GaScY2N4 (R3m); LDA; calculated minimum vertical band gap 1.246 eV
GaAgSe2O8 (C2/m), -3% biaxial strain in the (001) plane; HSE06; calculated minimum vertical band gap 3.630 eV
LiN3 (C2/m); PBEsol; calculated minimum vertical band gap 3.797 eV
ordered Cd0.5Hg0.5S (I-42d); HISS; calculated minimum vertical band gap 1.643 eV
potassium azide (KN3) (R-3m); PBEsol+D3(BJ); calculated minimum vertical band gap 4.518 eV
ordered MoS1.5Se0.5 (P3m1); TASK; calculated minimum vertical band gap 1.406 eV
Li2NaRbSe2 (P4mm); HSE06; calculated minimum vertical band gap 2.956 eV
SiSSe (Cmmm); r²SCAN+D3(BJ); calculated minimum vertical band gap 2.473 eV
GeSiCSn (Cc), at 5 GPa; B3PW91; calculated minimum vertical band gap 0.905 eV
InAl3P2As2 (Amm2), +3.6% uniaxial strain along [100]; HSE06; calculated minimum vertical band gap 2.016 eV
VCu3SSe3 (R3m); HSE06; calculated minimum vertical band gap 2.153 eV
InAlN2 (P-4m2), at 6 GPa; GW (G₀W₀@PBE); calculated minimum vertical band gap 2.305 eV [experiment: Al0.5In0.5N (alloy, wurtzite, P63mc): optical gap 2.56 eV (film, sputtered on sapphire, degenerate n-type 10^20-10^21 cm-3, Burstein-Moss shifted)]